First-principles data

Within hybrid DFT (HSE06), B on Si's site next to Hf on Si's site in α-quartz SiO2 in P3221 (charge 0, spin 1/2, about C1 symmetry, nucleus: Si with 4 O at 1.60 to 1.61 Å, 4.26 Å from the atom with the most spin) (remark: the isotropic part lacks core polarization) is found to have an isotropic HFCC of ²⁹Si of -1.40 MHz and an anisotropic ²⁹Si hyperfine constant b (A∥ = a + 2b) of -0.23 MHz.
Ir on Al's site in zinc-blende AlP in F-43m was studied in G0W0 from r2SCAN + r2SCAN relaxation energies (remark: spin-orbit coupling matters here, and is left out; less sure for a partly filled d or f shell; not converged with the cell's size; not checked against measurements), where its double donor level (2+/1+) above Ev equals 0.52 eV.
A surface Hf atom (bonded to 6 O, and to Cl of the adsorbate; 1.2 Å below the adsorbate-free surface's top heavy atom) beside intact adsorbed BCl3 on clean m-HfO₂(001) (coverage 0.95 per nm²) was studied in r2SCAN on r2SCAN+rVV10 geometries (remark: the surface is metastable, as it has a lower form; at best metastable, as a reacted form is lower; a bond of the surface opens), where its ground-state Bader charge of Hf equals 2.63 e and its Hf Bader charge (core-hole state, incl. hole charge) equals 2.77 e.
polar orthorhombic (Pca21) HfO2 with Lu on 6.25% of the cation sites and compensating vacancies on 1.56% of the O sites (clamped to the polar phase's (111) plane at 0% biaxial strain, in its own lowest orientation, one quasi-random Hf30Lu2O63 cell) was studied in DFT-LDA (remark: not checked against measurements), where its min(apc, bpc, cpc) equals 4.987 Å, its length of the middle pseudocubic axis equals 5.028 Å and its pseudocubic long-axis length equals 5.184 Å.
Within rev-vdW-DF2, the surface step HCOOH* → HCO* + OH* on Mo (321) precovered by 1.2 C6H5C2H5 per nm² (1.67 nm² cell, PhEt: ethylbenzene) is found to have a TS C···O distance (bond cleavage) of 1.88 Å, a magnitude of the imaginary vibrational wavenumber at the saddle point, slab kept rigid of 346 cm-1, a net adsorbate charge at the transition state from Bader analysis of -1.20 e and a zero-point vibrational energy correction to the forward reaction barrier of -0.07 eV.
Al on Si's site next to N on Si's site in diamond cubic Si in Fd-3m (charge -1, Cs symmetry, atom: the defect's N, with 2 Si and 1 Al as neighbours) was studied in DFT (r2SCAN), where its single-atom spring constant k_max along the stiffest direction with all other atoms clamped equals 23.1 eV/Å², its on-site force constant along the intermediate principal axis (all other atoms fixed) equals 17.0 eV/Å² and its smallest eigenvalue of the on-site force-constant matrix with all other atoms held fixed equals 4.56 eV/Å².
RhCl adsorbed on Al/Rh-terminated RhAl(110) precovered with 6.9 Al(CH3) per nm² (1.01 nm² cell) was studied in optB88-vdW//rev-vdW-DF2 (remark: the same calculation in rev-vdW-DF2 missed its lab check on clean surfaces; an adsorbed state may be short-lived), where its formation energy referenced to solid Rh and gas-phase HCl and H₂ equals -2.22 eV and its adsorption energy difference from the bare surface (positive if weaker) equals -1.93 eV.
Within r2SCAN on HSE06 geometries, a boron-on-nitrogen antisite adjacent to silicon replacing boron (B_N–Si_B) in h-boron nitride (at the measured lattice, charge 0, spin 1/2, about Cs symmetry, nucleus: N with 3 B at 1.45 to 1.46 Å, 3.18 Å from the atom with the most spin) (remark: in a test radical the isotropic part was over 25% off the all-electron value) is found to have an a_iso(¹⁴N) of 3.03 MHz and a nitrogen-14 anisotropic hyperfine parameter (A∥ − a)/2 of 0.96 MHz.
Rhodium diffusing by the vacancy mechanism in tantalum(III) nitride (TaN) in P-62m (on Ta's site, paired with a vacancy of Ta) was studied in DFT (r2SCAN) (remark: not checked against measurements; may not be converged with the cell's size), where its binding energy of the solute–vacancy pair (positive values mean binding) equals -0.04 eV.
Within r2SCAN+rVV10, the reaction P-O + H2S → P-SH + H-O of one molecule with one P-O bond in phosphorus-doped oxide (PSG) with 1 P per 8 Si (Si₃₂P₄O₇₄ cell) (at one 1.58 Å bond picked as typical, with the attacked P bonded to 4 O, and the leaving O to 2 P at an angle of 132° to the bond, in the product) (remark: the glass is a bond-switching model) is found to have a q_Bader(attacked P) of 3.33 e, a net Bader charge on the departing O of -1.44 e, a Bader charge on the S atom of the molecule of -0.34 e and a Bader charge of the transferred hydrogen of 0.68 e.
An O atom (bonded to 2 Ga and 1 Zn; 3.05 Å from the defect) at interstitial H (charge +1; as a hydroxyl; nearest metals Zn at 2.3 Å, Zn at 2.5 Å, Ga at 2.6 Å, Zn at 2.8 Å and Ga at 2.9 Å) in a-Ga-Zn-O (cation ratio Ga:Zn = 1:2) was studied in DFT (r2SCAN) (remark: not checked against measurements; a learned potential made the glass; includes a lasting rearrangement of the glass; without the cell's charged background, about 0.2 eV higher per unit of positive charge; with the core hole its sign may differ), where its ΔEB(O 1s, initial state) with respect to the pristine-film O average equals 0.06 eV and its ΔEB(O 1s, initial state) with respect to the same site in the defect-free cell equals -0.01 eV.
An In atom (bonded to 5 O; to 6 O without the defect; 3.50 Å from the defect) at an O vacancy (charge +2; the missing O was bonded to 1 In and 2 Ga; nearest metals Ga at 2.1 Å, Ga at 2.4 Å, Ga at 2.8 Å, In at 3.2 Å and Ga at 3.4 Å) in a-In-Ga-O (cation ratio In:Ga = 1:2) was studied in DFT (r2SCAN) (remark: such values missed their lab check, which had only other elements; a learned potential made the glass; includes a lasting rearrangement of the glass), where its ¹¹⁵In quadrupolar coupling constant C_Q equals 137 MHz and its quadrupole asymmetry parameter η equals 0.21.
Within hybrid DFT (HSE06), the ruthenium interstitial (Ruᵢ) in ordered Ga₀.₂₅Al₀.₇₅P in P-43m (an ordered alloy, with the pure elements as reservoirs) (remark: a lower state may be missing; a hybrid suits this metal reservoir poorly; not checked against measurements) is found to have an E_form (EF at midgap) of 1.89 eV, a stable charge state q at midgap EF of 1 e, a formation energy at the VBM for charge state +2 of 0.01 eV, a formation energy at the VBM for charge state +1 of 0.74 eV, a formation energy at the VBM for charge state 0 of 2.04 eV and a formation energy at the VBM for charge state -2 of 6.30 eV.
the surface reaction SiH₂Cl₂* → SiH₂Cl* + Cl* on the (110) face of CsCl-type RuSi with mixed Ru–Si termination and 6.2 preadsorbed CO per nm² (0.97 nm² cell) was studied in rev-vdW-DF2 (remark: this method missed its lab check on clean surfaces' barriers; the surface itself rearranges), where its reverse reaction barrier with respect to separately adsorbed products equals 0.87 eV.
An In atom (bonded to 5 O; 2.97 Å from the defect) at interstitial H (charge -1; as a hydroxyl; nearest metals In at 2.4 Å, In at 2.5 Å, In at 2.7 Å, In at 2.9 Å and In at 2.9 Å) in am-In₂O₃ was studied in HSE06 on r2SCAN geometries (remark: such values missed their lab check, which had only other elements; a learned potential made the glass; it may ionize in a larger cell; metals trap two of the electrons, and in HSE06 such forms are almost never as stable as charge +1; includes a lasting rearrangement of the glass), where its ¹¹⁵In quadrupolar coupling constant C_Q equals 229 MHz.
Within transition-state theory on RPBE//r2SCAN+rVV10, the etch step (*N)2SiF2 + HF(g) → (*N)SiF3 + *NH (HF breaking the Si-N back bond, with a neighbouring group of the surface as the proton's relay; once the site has reacted with 1 HF) on a-Si₃N₄ surface model with 4.3 NH₂ sites and 4.3 NH sites per nm² (at the Si that starts bonded to F at 1.59, F at 1.60, N at 1.72 and N at 1.73 Å, whose 1.73 Å bond breaks, 1.16 nm² cell) (remark: r2SCAN+rVV10 missed its lab check on barriers; its edge-sharing tetrahedra may be unusually reactive; one patch of a glass that a learned potential made; one site of one small amorphous model; the surface is metastable, as it has a lower form) is found to have a decadic logarithm of the barrier-crossing frequency per vacant site in s⁻¹ from the gas at 1 Torr and 250 °C of -1.0, a decadic logarithm of the barrier-crossing frequency per vacant site in s⁻¹ from the gas at 1 Torr and 600 °C of 0.8, a log10 of the rate constant in s⁻¹ for passage from the adsorbed state through the TS at 25 °C of -0.3, a log10 of the rate constant in s⁻¹ for passage from the adsorbed state through the TS at 250 °C of 5.6 and a log10 of the rate constant in s⁻¹ for passage from the adsorbed state through the TS at 600 °C of 8.8.
Within PBE0-D3(BJ)//ωB97X-D3(BJ), the product complex of the gas-phase silylation Mo(CH2CHCH2)Cp(CO)2 + Si2Cl6 → Mo(SiCl3)Cp(CO)2 + SiCl3CH2CHCH2 (singlet) (remark: not checked against measurements) is found to have an enthalpy relative to the separated reactants at 298 K of -96.6 kJ/mol.
The reaction Si-O + HBr → Si-Br + H-O of one molecule with one Si-O bond in Hf₂Si₂O₅N₂ in non-crystalline form (at one 1.6 Å bond picked for a low transition state and for a low product, with the attacked Si bonded to 3 O and 1 N, and the leaving O to 1 Si and 1 Hf at an angle of 137° to the bond, before the molecule comes) was studied in r2SCAN+rVV10 (remark: a learned potential made the glass), where its q_Bader(attacked Si) equals 3.18 e and its net Bader charge on the departing O equals -1.48 e.
Within DD-PBE0 on HSE06 geometries, cadmium replacing gallium adjacent to the nitrogen vacancy (Cd_Ga–V_N) in wurtzite gallium mononitride (charge +1, spin 1/2, about Cs symmetry, nucleus: Ga with 3 N at 1.89 Å, 3.24 Å from the atom with the most spin) (remark: this charge is never the stable one; the isotropic part lacks core polarization) is found to have a gallium-69 contact hyperfine constant of -22.1 MHz and a b(⁶⁹Ga) (axial hf term, A∥ = a + 2b) of 19.3 MHz.
CH₂CH₂I on the methylcyclopentadienyl-modified Ru(0001) slab (initial MeCp surface density 1.9 per nm²) (1.59 nm² cell) was studied in RPBE//rev-vdW-DF2 (remark: the same calculation in rev-vdW-DF2 missed its lab check on clean surfaces; an adsorbed state may be short-lived), where its energy of formation from CH₄(g), HI(g) and H₂(g) equals 2.23 eV.
Within PBEsol ΔSCF on r2SCAN+rVV10 geometries, an F atom (in F4Ta; bonded to Ta, and to Si of the surface) of reacted TaF5 (split into F4Ta (on Si) and F (on Si)) on bare NiSi(010), in the setting Pnma, whose b is the shortest axis (coverage 0.89 per nm²) (remark: not checked against measurements; the thin slab distorts; the surface is metastable, as it has a lower form; other products may be lower) is found to have a ΔEB(F 1s) + Φ(adsorbate-free surface), relative to the average over 5 F bonded to Ta in gaseous TaF₅ of -2.01 eV.
Within r2SCAN+rVV10, the Nb_W+C_Se complex, two substituents on neighbouring sites, in isolated free-standing monolayer 2H-WSe₂ is found to have a most stable charge state for EF at midgap of -1 e.
a Ga dangling bond with three N back-bonds plus an added S atom near the interface between SiO₂ and the polar faces of GaN (0.7 Å into the GaN from interface 1, the Ga face, (0001), of GaN against SiO2) was studied in hybrid DFT (HSE06) (remark: one site in one model; the passivant also bonds to other atoms), where its net spin magnetic moment in charge state +2 equals 1 μB, its d(S–O), shortest bond of the S atom, q = +2 equals 1.643 Å, its Q(S) from IAO analysis, charge state +2 equals 0.62 e and its largest Hirshfeld-projected spin on any one atom, an S atom, charge state +2 equals 0.67 μB.
Within RPBE, an O vacancy near the interface of orthorhombic HfO2(100) on amorphous SiO2 (3.0 Å into the orthorhombic HfO2 from interface 1, total charge 0, reaction: among the atoms of the O vacancy + H2, a step that breaks Hf-H and forms Hf-H and Hf-H) (remark: one path at one site in one model; the start was held apart, and is no minimum; not checked against measurements) is found to have a reaction energy ΔEr (EFS − EIS) of -0.44 eV.
Within DFT (PBEsol), the [11-2]-oriented open step edge on the (111) face of cobalt metal (Co) in Fm-3m (unreconstructed, one layer high, from the vicinal (243) surface with terraces 7.3 Å wide, for the Co atom with 6 neighbours within 2.94 Å) is found to have a displacement Δz from the ideal bulk site along the outward normal of the vicinal surface of -0.13 Å, an average change from bulk in the lengths of bonds to neighboring atoms of -2.9 %, an occupied d-band center relative to the Fermi level of -2.05 eV and a local magnetic moment of 1.88 μB.
A Ga atom (bonded to 5 O; 2.96 Å from the defect) at interstitial H (charge -1; as H on metal; nearest metals Ga at 1.6 Å, In at 2.6 Å, Ga at 2.7 Å, Zn at 2.7 Å and Ga at 2.8 Å) in amorphous mixed oxide of indium, gallium and zinc in the atomic proportions 2:1:1 was studied in HSE06 on r2SCAN geometries (remark: such values missed their lab check; a learned potential made the glass; usually not the lowest form at this charge; the sign means little, as η is near 1), where its ⁷¹Ga NMR quadrupolar coupling parameter C_Q equals -9.4 MHz.
Within r2SCAN+rVV10 with HSE06 band edges, N on S's site in stibnite Sb2S3 in Pnma (on the 4c site with 3 Sb neighbours at a mean 2.75 Å) (remark: a charge may not be stable; this method missed its lab check) is found to have a transition level (4+/1-) above Ev of 0.50 eV and a transition level (4+/1-) below Ec of 1.33 eV.
Within DFT (r2SCAN), an O atom (bonded to 3 Ga; 3.32 Å from the defect) at interstitial H (charge -1; as H on metal; nearest metals Ga at 1.5 Å, Ga at 2.5 Å, Ga at 2.8 Å, Ga at 3.2 Å and Ga at 3.4 Å) in amorphous Ga2O3 (remark: such values missed their lab check; a learned potential made the glass; usually not the lowest form at this charge) is found to have a ¹⁷O quadrupolar coupling constant C_Q of 5.91 MHz and a quadrupole asymmetry parameter η of 0.39.
A C atom (bonded to 2 H, C and Ru) of intact adsorbed RuCpEt(CO)2 on TiN(100) (clean surface) (coverage 0.86 per nm²) was studied in RPBE ΔSCF on r2SCAN+rVV10 geometries (remark: its lab check passed, but had no case like this), where its BE(C 1s) relative to the Fermi edge with single-line experimental calibration equals 284.56 eV.
Within r2SCAN+rVV10, the band of the Mo-O stretch of OH bonded to two La and Mo (one mode per cell) at the reacting site after the step O-H* + MoO2Cl2 → O-MoO2Cl* + HCl on hydroxylated h-La₂O₃(0001) (10.0 OH nm⁻²) (1.2 nm² cell) (remark: not checked against measurements; one of several forms of this termination; the product may have lower forms) is found to have an IR intensity per cell with the field normal to the surface of 1.0 km/mol.
Y on Ge's site next to interstitial H in alpha-quartz GeO2 in P3121 (charge +1, spin 1/2, about C1 symmetry, nucleus: O with 1 Ge at 1.79 Å and 1 Y at 3.03 Å, with the most spin) was studied in DD-PBE0 on HSE06 geometries (remark: a lower, rearranged state exists), where its a_iso(¹⁷O) equals -44.0 MHz, its electron–nuclear dipolar coupling constant T for ¹⁷O (A∥ = A_iso + 2T) equals -139 MHz, its e²qQ/h for ¹⁷O equals -14.8 MHz and its net spin within the atom's Voronoi cell equals 0.969 electrons.
the product complex of the gas-phase ligand exchange InF3 + SiH2Cl2 → InHF2 + SiHCl2F (singlet) was studied in ωB97M-V//ωB97X-D3(BJ) (remark: not checked against measurements), where its enthalpy relative to the separated reactants at 298 K equals -173.7 kJ/mol.